compound & symmetry & case & functional & energy of formation [eV per atom] \\
\hline
InGaSSe2 & P3m1 & - & rev-vdW-DF2 & -0.5 \\
Hf2MoSiC4 & P3m1 & P3m1 atomic arrangement with 30% mixed pairs & DFT-r2SCAN & -0.1 \\
VRu2NbN4 & P3m1 & - & PET-OMat-S (machine-learned potential) & -0.2 \\
HfPdNiAl & P-3m1 & - & RPA@r2SCAN & -0.7 \\